With r²SCAN on r²SCAN+rVV10 geometries, we obtain for the reaction Zr-O + HBr → Zr-Br + H-O of one molecule with one Zr-O bond in amorphous Zr2Al2O7 (at one 2.11 Å bond picked as typical, with the attacked Zr bonded to 7 O, and the leaving O to 1 Al and 2 Zr at angles of 107° and 115° to the bond) (remark: the same calculation in r2SCAN+rVV10 missed its lab check on reaction energies; a learned potential made the glass; other bonds change too; the search is unsure in glasses with a metal; the molecule falls apart with no barrier; the attacked bond doesn't fully break) an overall reaction energy from the free gas molecule and guest-free glass to the product (negative if downhill) of 3.33 eV.
Calculations on the Al-O pair (Al on Ru's site and interstitial O) in Ru [P63/mmc] (96-site supercell, 2.90 Å apart, sharing 3 host neighbours, O beside 4 Ru) with r2SCAN yield a nearest O–Ru separation of 1.86 Å.
With HSE06, we obtain for Ge on Y's site next to a vacancy of Y in cubic Y2O3 [Ia-3] (charge -1, spin 1/2, on the Y site with 6 O at a mean 2.28 Å and the Y site with 6 O at a mean 2.28 Å, about C1 symmetry, nucleus: O with 4 Y at 2.20 to 2.33 Å, 2.89 Å from the atom with the most spin) (remark: this charge is never the stable one) a ¹⁷O principal hyperfine coupling constant (smallest in magnitude) of -1.98 MHz, a ¹⁷O principal hyperfine coupling constant (middle by magnitude) of -2.06 MHz, an oxygen-17 hyperfine interaction tensor eigenvalue farthest from zero of -16.3 MHz and a core-polarization contribution to the ¹⁷O isotropic hyperfine coupling constant of 3.81 MHz.
With HSE06, we obtain for a nearest-neighbor P_Si–Ge_Si pair in β-silicon nitride (charge 0, spin 1/2, about C1 symmetry, nucleus: Ge with 4 N at 1.86 to 2.02 Å, part of the defect and with the most spin) (remark: this charge is never the stable one; the isotropic part lacks core polarization) an isotropic ⁷³Ge hyperfine constant of -678 MHz and a b(⁷³Ge) (hyperfine tensor with A∥ = a + 2b) of -11.9 MHz.
With PBEsol, we obtain for the band of the bend of CH bonded to two C (the 3rd highest in wavenumber of 9 such; 2 modes per cell) at the reacting site after the step O-H* + SiPh(OMe)3 → O-SiPh(OMe)2* + MeOH on hydroxylated α-Al2O3(0001), with 15.3 bridging OH per nm² (1.4 nm² cell) (remark: such values missed their lab check in r2SCAN+rVV10; the product may have lower forms) a harmonic band position averaged over modes with intensities as weights of 1160 1/cm.
With HSE06 at r²SCAN's lattice, we obtain for a nearest-neighbor V_Ga–F_N pair in GaN (gallium nitride) (charge +1, Cs symmetry) (remark: the ground state's spin is unsure) an average F–Ga bond length over 3 bonds to the defect F of 2.092 Å.
With PBEsol, we obtain for cation–anion codoped Pca2₁ ZrO2 (V on 6.25% of cation sites, N on 3.12% of anion sites) (stress-free, one quasi-random Zr30V2O62N2 cell) (remark: not checked against measurements) a calculated band-gap energy (counting any defect levels) of 2.03 eV.
With LAK on r²SCAN geometries, we obtain for a Zn atom (bonded to 4 O; 3.12 Å from the defect) at an O vacancy holding one H (charge -1; as H on metal; the missing O was bonded to 3 In and 1 Zn; nearest metals In at 2.0 Å, In at 2.1 Å, Zn at 2.4 Å, Zn at 3.2 Å and Zn at 3.2 Å) in non-crystalline In–Ga–Zn oxide with [In]:[Ga]:[Zn] = 2:1:3 (remark: such values missed their lab check; a learned potential made the glass; it may ionize in a larger cell; metals trap two of the electrons, and in HSE06 such forms are almost never as stable as charge +1; includes a lasting rearrangement of the glass) a zinc-67 quadrupolar coupling C_Q of 13.4 MHz.
With r2SCAN, we obtain for an ordered alloy with Be on 1 of 16 Mo sites in Mo [Im-3m] (neutral Mo15Be cell of symmetry Pm-3m, in tension along [100], other stresses relaxed) a tensile stress (true) at 1% extension of 3.52 GPa, a tensile stress (true) at 2.5% extension of 8.39 GPa, a tensile stress (true) at 5% extension of 15.3 GPa, a tensile stress (true) at 7.5% extension of 20.8 GPa, a tensile stress (true) at 10% extension of 24.9 GPa and a tensile stress (true) at 12.5% extension of 26.6 GPa.
With HSE06 ΔSCF on r²SCAN geometries, we obtain for Ga on Zr's site next to interstitial F in monoclinic ZrO2 [P21/c] (charge -2, on the O site with 3 Zr at 2.05 to 2.16 Å, atom: Ga with 5 O at 1.91 to 2.30 Å, part of the defect) (remark: such values missed their lab check, which had only other elements) a Ga 2p core-level shift with respect to Ga_Zr in the -1 charge state of 0.02 eV.
Calculations on an In atom (bonded to 7 O; to 6 O without the defect; 2.66 Å from the defect) at interstitial H (charge +1; as a hydroxyl; nearest metals In at 2.4 Å, In at 2.7 Å, In at 2.7 Å, In at 2.8 Å and In at 2.8 Å) in In2O3 in the amorphous phase with HSE06 on r²SCAN geometries (remark: such values missed their lab check, which had only other elements; a learned potential made the glass) yield a ¹¹⁵In NQCC (C_Q) of 245 MHz.
Calculations on a B atom (bonded to 3 C, and to Si of the surface) of intact adsorbed BMe3 on clean C54 TiSi2(001) surface (coverage 0.64 per nm²) with r²SCAN ΔSCF on r²SCAN+rVV10 geometries (remark: not checked against measurements; the thin slab distorts; the surface is metastable, as it has a lower form; a bond of the surface opens) yield a core-level B 1s binding-energy shift (relative to B bonded to 3 C in gaseous BMe3, after adding the adsorbate-free surface's work function) of -3.71 eV, an initial-state part of the B 1s shift (relative to B bonded to 3 C in gaseous BMe3, after adding the adsorbate-free surface's work function) of 0.03 eV and a final-state (screening) part of the B 1s shift (relative to B bonded to 3 C in gaseous BMe3, after adding the adsorbate-free surface's work function) of -3.74 eV.